{"compound": "MoS2", "system": "knocked-on sulfur atom, polytype 2H, knock-on atom with 3 bonds to Mo, 150-atom box at 0 K, r2SCAN+rVV10 cell parameters, knock-on direction roughly 3° from [10-10] and 65° away from heading toward a bonded neighbor, Mo atom 3.7 Å ahead lying 1.4 Å off the launch axis, initial kinetic energy 15.7 eV, one simulation", "method": "r²SCAN molecular dynamics", "displacement of the primary knock-on atom from its lattice site at 3.48 fs [Å]": 0.34, "displacement of the primary knock-on atom from its lattice site at 5.86 fs [Å]": 0.56, "displacement of the primary knock-on atom from its lattice site at 8.33 fs [Å]": 0.78, "displacement of the primary knock-on atom from its lattice site at 12.26 fs [Å]": 1.12, "displacement of the primary knock-on atom from its lattice site at 18.13 fs [Å]": 1.55, "displacement of the primary knock-on atom from its lattice site at 26.92 fs [Å]": 2.09}